DFT results

r2SCAN+rVV10 gives Ca1 Cl4 Cr1 in P1̄ a volume per atom of 25.1 Å3/atom.
r2SCAN+U predicts that Cd1 Cs2 Fe1 O4 in I4̄ has a formation enthalpy of -1.46 eV atom⁻¹.